Calculations on La on Hf's site next to a vacancy of O in monoclinic HfO2 (P21/c) (charge -2, spin 1/2, on the O site with 3 Hf at a mean 2.08 Å, about C1 symmetry, nucleus: Hf with 7 O at 2.10 to 2.24 Å, 3.27 Å from the atom with the most spin) with r2SCAN on HSE06 geometries yield a net spin within the atom's Voronoi cell of 0.118 electrons.
With r2SCAN+rVV10, we obtain for an O atom (in ClMoO2; bonded to Mo, and to Si of the surface) of reacted MoO2Cl2 (split into ClMoO2 (on Ge and Si) and Cl (on Si)) on bare Si0.5Ge0.5(100), with buckled dimers (p(2×2)) (coverage 0.82 per nm²) (remark: one random arrangement of the alloy; other products may be lower) a bond distance R(O–Mo) of 1.90 Å, a r(O_ads–Si_surf) of 1.68 Å and a perpendicular height above the outermost heavy atom of the adsorbate-free substrate of 1.0 Å.
Calculations on the initial uptake of Mo(CO)6 with no inhibitor on bare Mo(110) versus amorphous Si3N4 with 4.3 NH2 and 4.3 NH per nm² (precursor at 10 Pa) with transition-state theory on r2SCAN+rVV10 (no better than guessing on published processes) (remark: this method missed its lab check on sticking probabilities; first steps on ideal surfaces, not a film's selectivity; one patch of a glass that a learned potential made; the slab has a lower form; this approach missed its lab check on selectivity; uptake on Mo(110) may be too high) yield a log10 of the relative uptake rate on Mo(110) versus Si3N4 at 150 °C of 11.8, a log10 of the relative uptake rate on Mo(110) versus Si3N4 at 250 °C of 10.3 and a log10 of the relative uptake rate on Mo(110) versus Si3N4 at 350 °C of 9.3.
With PBE0-D3(BJ)//ωB97X-D3(BJ), we obtain for the gas-phase dissociative ionization e⁻ + Zn(NHMe) → Zn⁺ + NHMe + 2 e⁻ (remark: not checked against measurements) a thermochemical threshold Eth(0 K) of 9.95 eV.
With ωB97M-V//ωB97X-D3(BJ), we obtain for the gas-phase electron-impact dissociative ionization MoOF3 + e⁻ → O⁺ + MoF3 + 2e⁻ (remark: not checked against measurements) a thermochemical threshold Eth(0 K) of 19.59 eV.
Calculations on an O atom (bonded to 3 Ga at 1.80 to 2.09 Å) in a-Ga-Zn-O (cation ratio Ga:Zn = 5:1) (defect-free, melt-quenched sample 2) with DFT-r2SCAN (remark: such values missed their lab check; a learned potential made the glass) yield a ¹⁷O quadrupole coupling constant (C_Q) of 6.04 MHz and a quadrupole asymmetry parameter η of 0.32.
With optB88-vdW//rev-vdW-DF2, we obtain for CH2CH(CH)O adsorbed on Pt(111) (remark: the same calculation in rev-vdW-DF2 missed its lab check; some starts fell apart, so it may be short-lived) a formation energy E_f with respect to gaseous CH4, H2O and H2 of 4.00 eV.
With DFT-HSE06, we obtain for interstitial Ru in α-Al2O3 (R-3c) (net spin 1 μB at charge +1 and 2 μB at charge 0) (remark: the spin is unsure) a mass-weighted lattice relaxation ΔQ between the +1 and 0 charge states of 1.60 amu^½ Å and a maximum displacement of any atom between the q = +1 and q = 0 geometries of 0.14 Å.